Computed values

Formula & Space group & System & Method & Remark & Result & observed \\
\hline
Hf3CN2 & C2/m & - & AM05 & - & E_form -1.76 eV atom⁻¹ & - \\
TiO2 & P6422 & -2% biaxial strain in the (0001) plane & MS2 & - & calculated energy band gap 3.82 eV & unstrained TiO2 (anatase, I41/amd): band gap 3.2 eV (bulk value) \\
MnNiAs2 & P-3m1 & -3.6% biaxial strain in the (0001) plane & DFT-PBE & not the ground state; doubtful & strain energy Es 16.93 meV atom⁻¹ & - \\
MnBi2Se2Te2 & R3m & - & DFT (LDA) & - & largest on-site spin moment 4.629 Bohr magnetons & - \\